formula  system  method  remark  lg(r_net / s⁻¹) per site, competing pathways excluded, T = 150 °C  lg(r_net / s⁻¹) per site, competing pathways excluded, T = 250 °C  lg(r_net / s⁻¹) per site, competing pathways excluded, T = 350 °C  lg(r_net / s⁻¹) per site, competing pathways excluded, T = 450 °C
amorphous HfO₂ with 6.7 OH/nm²  reaction CF3C2H4SH → C3H4F3S* + H* (by S-H scission), surface cell area 1.19 nm², p = 10 Pa  transition-state theory on rev-vdW-DF2//r2SCAN+rVV10  this method missed its lab check on sticking probabilities; one patch of a glass that a learned potential made; the product can fall back, so it assumes a further step that takes 1 s; the product is barely a minimum; with estimated vibrations  -5.0  -6.7  -7.9  -8.7